Simulation summary

gas-phase reaction TiEt4 + HF → TiEt3F + C2H6 by transition-state theory on ωB97M-V (remark: not checked against measurements; the reactants first form a complex; the barrier from the reactants' complex may be much higher) -> log10 of the rate per molecule in s⁻¹ under 100 Pa of the co-reactant (200 °C) 2.9, log10 of the rate per molecule in s⁻¹ under 100 Pa of the co-reactant (300 °C) 2.8, log10 of the rate per molecule in s⁻¹ under 100 Pa of the co-reactant (400 °C) 2.7
gas-phase reaction Sn(NEtMe)4 + HF → SnF(NEtMe)3 + HNEtMe by transition-state theory on r2SCAN-D4//PBE0-D3(BJ) (remark: not checked against measurements; the reactants first form a complex; the barrier from the reactants' complex may be much higher; at the collision or kT/h limit) -> log10 of the rate per molecule in s⁻¹ under 100 Pa of the co-reactant (300 °C) 6.9
gas-phase reaction Te(OiPr)2 + NH3 → Te(NH2)(OiPr) + iPrOH by transition-state theory on r2SCAN-D4//PBE0-D3(BJ) (remark: not checked against measurements; the barrier from the reactants' complex may be much higher) -> log10 of the rate per molecule in s⁻¹ under 100 Pa of the co-reactant (200 °C) -5.3, log10 of the rate per molecule in s⁻¹ under 100 Pa of the co-reactant (300 °C) -4.0, log10 of the rate per molecule in s⁻¹ under 100 Pa of the co-reactant (400 °C) -3.1
gas-phase reaction Co(EtCp)2 + H2O → Co(EtCp)(OH) + EtCpH by transition-state theory on r2SCAN-D4//PBE0-D3(BJ) (remark: not checked against measurements; the saddle lies below the separated products; a ground state's spin is unsure; the products need a change of spin; the barrier from the reactants' complex may be much higher) -> log10 of the rate per molecule in s⁻¹ under 100 Pa of the co-reactant (200 °C) -7.9, log10 of the rate per molecule in s⁻¹ under 100 Pa of the co-reactant (300 °C) -6.1, log10 of the rate per molecule in s⁻¹ under 100 Pa of the co-reactant (400 °C) -4.8
the gas-phase reaction GeH4 + HF → GeH3F + H2 by transition-state theory on CCSD(T)//PBE0-D3(BJ) (remark: not checked against measurements; a structure keeps a stray imaginary mode; the barrier from the reactants' complex may be much higher) -> log10 of the rate per molecule in s⁻¹ under 100 Pa of the co-reactant (200 °C) -15.2, log10 of the rate per molecule in s⁻¹ under 100 Pa of the co-reactant (300 °C) -11.8, log10 of the rate per molecule in s⁻¹ under 100 Pa of the co-reactant (400 °C) -9.4
the gas-phase reaction RuCp2 + H2O → RuCp(OH) + CpH by transition-state theory on CCSD(T)//PBE0-D3(BJ) (remark: not checked against measurements; the saddle lies below the separated products; the barrier from the reactants' complex may be much higher) -> log10 of the rate per molecule in s⁻¹ under 100 Pa of the co-reactant (200 °C) -21.2, log10 of the rate per molecule in s⁻¹ under 100 Pa of the co-reactant (300 °C) -16.8, log10 of the rate per molecule in s⁻¹ under 100 Pa of the co-reactant (400 °C) -13.7
gas-phase reaction PdCp(allyl) + H2O → Pd(allyl)(OH) + CpH by transition-state theory on PBE0-D3(BJ) (remark: not checked against measurements; the saddle lies below the separated products; the barrier from the reactants' complex may be much higher) -> log10 of the rate per molecule in s⁻¹ under 100 Pa of the co-reactant (200 °C) -6.3, log10 of the rate per molecule in s⁻¹ under 100 Pa of the co-reactant (300 °C) -3.7, log10 of the rate per molecule in s⁻¹ under 100 Pa of the co-reactant (400 °C) -2.6
gas-phase reaction WO2Cl2 + H2 → WO2HCl + HCl by transition-state theory on r2SCAN-D4//PBE0-D3(BJ) (remark: not checked against measurements) -> log10 of the rate per molecule in s⁻¹ under 100 Pa of the co-reactant (200 °C) -11.6, log10 of the rate per molecule in s⁻¹ under 100 Pa of the co-reactant (300 °C) -8.9, log10 of the rate per molecule in s⁻¹ under 100 Pa of the co-reactant (400 °C) -7.0
the gas-phase reaction CoCp2 + HF → CoCpF + CpH by transition-state theory on ωB97M-V//PBE0-D3(BJ) (remark: not checked against measurements; unsure, as CCSD(T) disagrees; a ground state's spin is unsure; the products need a change of spin; the barrier from the reactants' complex may be much higher) -> log10 of the rate per molecule in s⁻¹ under 100 Pa of the co-reactant (200 °C) -6.0, log10 of the rate per molecule in s⁻¹ under 100 Pa of the co-reactant (300 °C) -4.4, log10 of the rate per molecule in s⁻¹ under 100 Pa of the co-reactant (400 °C) -3.2
gas-phase reaction AsMe3 + HF → AsMe2F + CH4 by transition-state theory on r2SCAN-D4//PBE0-D3(BJ) (remark: not checked against measurements; the barrier from the reactants' complex may be much higher) -> log10 of the rate per molecule in s⁻¹ under 100 Pa of the co-reactant (200 °C) -16.3, log10 of the rate per molecule in s⁻¹ under 100 Pa of the co-reactant (300 °C) -12.8, log10 of the rate per molecule in s⁻¹ under 100 Pa of the co-reactant (400 °C) -10.4
gas-phase reaction MoCl4(PMe3)2 + SiH4 → MoHCl3(PMe3)2 + SiH3Cl by transition-state theory on PBE0-D3(BJ) (remark: not checked against measurements; oxidative addition wasn't searched) -> log10 of the rate per molecule in s⁻¹ under 100 Pa of the co-reactant (200 °C) -13.5, log10 of the rate per molecule in s⁻¹ under 100 Pa of the co-reactant (300 °C) -11.0, log10 of the rate per molecule in s⁻¹ under 100 Pa of the co-reactant (400 °C) -9.1
gas-phase reaction SiMe3(NEt2) + H2O → SiMe2(NEt2)(OH) + CH4 by transition-state theory on PBE0-D3(BJ) (remark: not checked against measurements; the barrier from the reactants' complex may be much higher) -> log10 of the rate per molecule in s⁻¹ under 100 Pa of the co-reactant (200 °C) -18.8, log10 of the rate per molecule in s⁻¹ under 100 Pa of the co-reactant (300 °C) -15.3, log10 of the rate per molecule in s⁻¹ under 100 Pa of the co-reactant (400 °C) -12.8
the gas-phase reaction Pt(acac)2 + HF → PtF(acac) + Hacac, acac: acetylacetonato by transition-state theory on r2SCAN-D4//PBE0-D3(BJ) (remark: not checked against measurements; the saddle lies below the separated products; a lower saddle may have been missed; the barrier from the reactants' complex may be much higher) -> log10 of the rate per molecule in s⁻¹ under 100 Pa of the co-reactant (200 °C) -10.2, log10 of the rate per molecule in s⁻¹ under 100 Pa of the co-reactant (300 °C) -6.5, log10 of the rate per molecule in s⁻¹ under 100 Pa of the co-reactant (400 °C) -4.0
gas-phase reaction Zr(NEtMe)4 + H2S → Zr(NEtMe)3(SH) + HNEtMe by transition-state theory on ωB97M(2)//PBE0-D3(BJ) (remark: not checked against measurements; the barrier from the reactants' complex may be much higher) -> log10 of the rate per molecule in s⁻¹ under 100 Pa of the co-reactant (200 °C) 0.7, log10 of the rate per molecule in s⁻¹ under 100 Pa of the co-reactant (300 °C) 0.9, log10 of the rate per molecule in s⁻¹ under 100 Pa of the co-reactant (400 °C) 1.0
gas-phase reaction Sc(OEt)3 + H2O → Sc(OH)(OEt)2 + EtOH by transition-state theory on r2SCAN-D4//PBE0-D3(BJ) (remark: not checked against measurements; the saddle lies below the separated products; the reactants first form a complex; the barrier from the reactants' complex may be much higher; at the collision or kT/h limit) -> log10 of the rate per molecule in s⁻¹ under 100 Pa of the co-reactant (400 °C) 6.9
the gas-phase reaction SiH3(NiPr2) + H2O → SiH3(OH) + HNiPr2 by transition-state theory on ωB97M-V//PBE0-D3(BJ) (remark: not checked against measurements; the barrier from the reactants' complex may be much higher) -> log10 of the rate per molecule in s⁻¹ under 100 Pa of the co-reactant (200 °C) -6.5, log10 of the rate per molecule in s⁻¹ under 100 Pa of the co-reactant (300 °C) -5.1, log10 of the rate per molecule in s⁻¹ under 100 Pa of the co-reactant (400 °C) -4.1